DFT results

| crystal | space group | theory | result |
|---|---|---|---|
| intermetallic Mg14AgAl | P4/mmm, No. 123 | DFT (r2SCAN) | plasma energy ħω_p 6.52 eV; vF,rms 9.60 ×10⁵ m/s; electrical resistivity times electron MFP 11.6 ×10⁻¹⁶ Ω m²; smallest intraband plasma frequency 6.36 eV; maximum Drude plasma frequency 6.82 eV; ρλ product along the best axis 10.8 ×10⁻¹⁶ Ω m² |
| intermetallic CaZr3Rh4 | R-3m, No. 166 | DFT (r2SCAN) | mean atoms-in-molecules (AIM) charge on Ca 1.28 e; mean atoms-in-molecules (AIM) charge on Zr 1.61 e; mean atoms-in-molecules (AIM) charge on Rh -1.53 e |
| Ca4SmO(BO3)3 | Cm, No. 8 | DFT (r2SCAN) | shear modulus 41.7 GPa; elastic modulus 111 GPa; negative ratio of transverse to axial strain 0.33; ρ_calc 3.69 g/cm³; bulk modulus B 107 GPa; universal anisotropy index (5G_V/GR + KV/KR − 6) 0.28 |
| intermetallic V4RuRh3 | Pmc2_1, No. 26 | DFT (r2SCAN) | V–V nearest-neighbor distance 2.48 Å; first-neighbor distance r(V–Rh) 2.59 Å; first-neighbor distance r(V–Ru) 2.60 Å |